monoclinic EuFe$_{2}$Cl$_{8}$ (space group P2/c) by r2SCAN+U+rVV10 -> intralayer electron effective mass 7.2 m0, electron DOS mass m$_{de}$ 8.6 m0, N$_{c}$ at 300 K 6.3e+20 per cm³, ΔE to next CB (same spin) 0.00 eV, density-of-states mass m$_{d}$* for holes 19 m0, N$_{v}$ at 300 K 2e+21 per cm³
HgSe (space group Pnma) by r2SCAN+rVV10 -> intralayer electron effective mass 0.11 m0, electron DOS mass m$_{de}$ 0.23 m0, N$_{c}$ at 300 K 2.8e+18 per cm³, splitting between the lowest and second-lowest conduction bands 1.37 eV, m$_{h}$* 0.24 m0, effective mass of holes within the layers 0.16 m0 [experimental value: HgSe (zinc blende, F-43m): hole mass = 0.78 m_e (single value)]
monoclinic H$_{2}$TeO$_{4}$ (space group Pc) by r2SCAN+rVV10 -> intralayer electron effective mass 0.56 m0, electron DOS mass m$_{de}$ 0.58 m0, N$_{c}$ at 300 K 1.1e+19 per cm³, splitting between the lowest and second-lowest conduction bands 3.55 eV, m$_{h}$* 2.6 m0, effective mass of holes within the layers 2.3 m0
CaMnCl6 (calcium manganese chloride) (space group C2) by r2SCAN+U+rVV10 -> intralayer electron effective mass 2.8 m0, electron DOS mass m$_{de}$ 1.7 m0, N$_{c}$ at 300 K 5.3e+19 per cm³, ΔE to next CB (same spin) 0.21 eV, energy distance to the bottom of the conduction band of opposite spin 1.89 eV, m$_{h}$* 3.8 m0
orthorhombic TmSI (space group Pmmn) by r2SCAN+rVV10 -> intralayer electron effective mass 0.63 m0, electron DOS mass m$_{de}$ 1.1 m0, N$_{c}$ at 300 K 2.7e+19 per cm³, splitting between the lowest and second-lowest conduction bands 0.23 eV, m$_{h}$* 0.77 m0, effective mass of holes within the layers 0.73 m0
monoclinic KCeBr$_{4}$ (space group C2/m) by r2SCAN+rVV10 -> intralayer electron effective mass 15 m0, electron DOS mass m$_{de}$ 15 m0, N$_{c}$ at 300 K 1.4e+21 per cm³, ΔE to next CB (same spin) 0.05 eV, energy distance to the bottom of the conduction band of opposite spin 0.83 eV, density-of-states mass m$_{d}$* for holes 24 m0
AgBr5 (space group P21/m) by r2SCAN+rVV10 -> intralayer electron effective mass 1.3 m0, electron DOS mass m$_{de}$ 2.7 m0, N$_{c}$ at 300 K 1.1e+20 per cm³, splitting between the lowest and second-lowest conduction bands 0.00 eV, m$_{h}$* 1.4 m0, effective mass of holes within the layers 0.99 m0
orthorhombic BaThBr$_{6}$ (space group Pmma) by r2SCAN+rVV10 -> intralayer electron effective mass 14 m0, electron DOS mass m$_{de}$ 8.1 m0, N$_{c}$ at 300 K 5.8e+20 per cm³, splitting between the lowest and second-lowest conduction bands 0.00 eV, m$_{h}$* 3.9 m0, effective mass of holes within the layers 3.2 m0